## wurtzite aluminum antimonide, biaxially strained by +1.5% in the (0001) plane
MS2 results
hole eff. mass (directional harmonic avg.): 0.237 mₑ
ΔE vs. the undeformed cell: 5.156 meV atom⁻¹
average of the two in-plane principal stresses (tension taken as positive): 1.854 GPa
measured: unstrained AlSb (F-43m): hole mass 0.39 m_e

## monoclinic Pd<sub>2</sub>PtVSi<sub>4</sub> [#6]
DFT-PBE results
DOS within ~0.2 eV of E<sub>F</sub>: 0.590 states/eV per atom

## trigonal Al<sub>2</sub>AsP [#156]
DFT (LDA) results
bulk modulus B<sub>0</sub>: 81 GPa

## trigonal ZnCdS<sub>2</sub> [#156]
SCAN results
calculated minimum direct energy gap: 1.765 eV

## hexagonal lithium niobite (LiNbO<sub>2</sub>) [#194], (0001)-plane biaxial strain: +1%, cell clamped out of plane
HSE06@PBE results
calculated minimum direct energy gap: 2.312 eV

## monoclinic Ge<sub>3</sub>Si<sub>3</sub>N<sub>8</sub> [#5], [100] axis strained uniaxially by +3.6%
DFT-PBE results
volume: 10.8 Å³ per atom

## tetragonal W<sub>3</sub>Ta<sub>3</sub>N<sub>4</sub> [#99]
DFT (LDA) results
DOS within ~0.2 eV of E<sub>F</sub>: 0.287 states/eV per atom

## orthorhombic Pd<sub>2</sub>GeSi [#31]
DFT (LDA) results
DOS within ~0.2 eV of E<sub>F</sub>: 0.287 states/eV per atom